With HISS, we obtain for W7Cu [C2/m] a density of states within about 0.2 eV of the Fermi energy of 0.292 states/eV per atom. Calculations on Sc2AlGa [P4/mmm] (on the lattice of Sc2ZnGa) with SG4 yield a density of states within about 0.2 eV of the Fermi energy of 0.407 states/eV per atom and an average v_F of 3.926 10⁵ m/s.